Calculated properties

rev-vdW-DF2 predicts that the reaction SiCl2I2* → SiCl2I* + I* on Co/Si-terminated CoSi2(110) (remark: this method missed its lab check) has an intrinsic activation energy of the surface step, from the adsorbed reactant of 0.25 eV and a transition-state energy relative to the gas-phase reactant of -0.75 eV. HSE06 on r²SCAN geometries predicts that a Ga atom (bonded to 5 O; 2.61 Å from the defect) at interstitial H (charge -1; as a hydroxyl; nearest metals Ga at 2.6 Å, Ga at 2.7 Å, Ga at 2.8 Å, Ga at 2.9 Å and Ga at 3.0 Å) in a-In-Ga-O (cation ratio In:Ga = 1:5) (remark: such values missed their lab check; a learned potential made the glass; metals trap two of the electrons, and in HSE06 such forms are almost never as stable as charge +1; includes a lasting rearrangement of the glass) has a C_Q(⁷¹Ga) of 12.5 MHz. PBEsol (partly with r²SCAN force constants) + T-matrix and Boltzmann transport predicts that a substitutional Si impurity at the N site in AlN (aluminum nitride) (charge +1, 2 unpaired electrons, no free-carrier scattering, 1e20 defects/cm³, averaged over directions) (remark: the same calculation in r2SCAN missed its lab check on dopants that give free carriers; leaves out scattering by the defect's spin or reorientation; from a small supercell, whose images affect the defect strongly; sensitive to a small gap between the defect's levels) has a lattice thermal conductivity κ<sub>L</sub> at room temperature in the mass-only approximation for defect scattering of 278 W m-1 K-1. rev-vdW-DF2 gives the elementary step RhO(CHD)* → RhO* + CHD* over Rh(100) (chd: 1,3-cyclohexadiene) (remark: this method missed its lab check) an intrinsic activation energy of the surface step, from the adsorbed reactant of 0.44 eV.